DFT results

Compound, Symmetry, System, Functional, Remark, Result
CdSnAs1.5P0.5, No. 122, random substitutional alloy, r²SCAN+rVV10, -, heat of mixing 2.3 meV atom⁻¹; solid-solution interaction parameter W 0.025 eV per shared site; mass per unit volume 5.47 g/cm3; relative excess volume V^E/V_Vegard -0.1 %
Cs2Ni(NO3)4, No. 2, "(001) slab, CsO-terminated, with O beneath, from the bulk band edges", HSE06, -, ionisation energy 6.8 eV
Mg3(BO3)2 (trimagnesium diborate), No. 58, -, r²SCAN with HSE06 band edges, only lower bounds, n-type pinning energy below the conduction band minimum 1.56 eV
CaCrSi4O10, No. 130, "neutral Ca vacancy, Ca-rich limit", r²SCAN+U, -, change in total magnetic moment 0.0 μ_B
Cs2Ba3Cu2Sb2S10, No. 12, "F substitutional on S, Wyckoff 8j, (x, y, z) = (0.17, 0.26, 0.23), defect E_f minimized over growth conditions", r²SCAN+rVV10 with HSE06 band edges, -, "defect formation energy ΔH_D,q (q = +1, E_F = E_V) 0.56 eV; defect formation energy ΔH_D,q (q = -1, E_F = E_V) 2.28 eV; defect formation energy ΔH_D,q (q = -2, E_F = E_V) 3.87 eV; defect formation energy ΔH_D,q (q = -3, E_F = E_V) 5.59 eV"
C20H32CdN4O6S2, No. 2, "(110) slab, OH2-terminated, with OH2 and CH beneath, from the bulk band edges", HSE06, -, electron affinity χ 2.6 eV
PdSbSe, P213, "(100) surface, ending in SbSe over 2 Pd", r²SCAN, -, mean of the two principal surface stresses (tension positive) 1.7 N/m
Lu2WO6, P212121, interstitial H, HSE06, -, (1+/0) thermodynamic transition level above the valence band edge 3.89 eV; (1+/0) thermodynamic transition level below the conduction band edge 1.08 eV; (0/1−) thermodynamic transition level above the valence band edge 4.76 eV; (0/1−) thermodynamic transition level below the conduction band edge 0.20 eV